Simulation summary

Crystal; Space group; Case; Functional; Remark; Result
GeZrO4 (010) surface; Cmmm, orthorhombic; film thickness 6.7 Å; r²SCAN; -; IP 7.82 eV
WAlN2 (tungsten aluminum nitride); P3m1, trigonal; (11-20) surface, film thickness 6.0 Å; GGA-PBE; -; surface energy per unit area 1.26 J/m2
α-cadmium sulphate (100) surface; -; film thickness 6.5 Å; GGA-PBEsol; -; IP 7.66 eV
LiTi3S6 (lithium titanium sulfide); P-3m1, trigonal; Zr substituting for Ti (site 1 of 2), 1 of 12 replaced; r²SCAN; doubtful: it includes the strain energy of another functional's geometry; substitution energy -0.53 eV
MgZnGe2O6; R3, rhombohedral; neutral native Zn interstitial, pure-element reservoirs, 40-atom supercell; MACE-MPA-0 (machine-learned potential); -; defect formation energy 2.76 eV
TaNb3AsP3 (010) surface; Cm, monoclinic; film thickness 8.4 Å; optB88-vdW; -; WF 4.82 eV
TiNbO4 (titanium niobium oxide); I-4m2, tetragonal; (100) surface, film thickness 7.8 Å; r²SCAN; doubtful; N(E) within ~0.2 eV of E_F 0.240 states/eV per atom
Bi2InSbTe6; -; neutral missing Te atom (next to 4 Bi, 1 In and 1 Sb) in a sheet, 20-atom supercell; GGA-PBE; doubtful; WF 4.53 eV
NiAl7 intermetallic; P-6m2, hexagonal; (11-20) surface, film thickness 7.1 Å; GGA-PBEsol; -; WF 4.15 eV
NiPS3 (nickel phosphorus trisulfide); -; isolated sheet; optB86b-vdW; not the ground state; net spin moment 0.39 μB per atom
gamma-yttrium pyrosilicate; -; Zr substituting for Y, 25% Zr-doped; GGA-PBEsol; -; "calculated widest band gap in the vicinity of the Fermi level 4.532 eV; calculated E_gap (HOMO-LUMO) 0.073 eV"
GeSi11; P1, triclinic; -; GGA-PBEsol; -; "lattice parameter a 3.865 Å; lattice parameter b 6.685 Å; unit-cell edge length c 10.20 Å; density 2.597 g/cc; mean distance to the closest neighbouring atom 2.356 Å; average distance d_avg from Ge to the 4 nearest atoms 2.396 Å"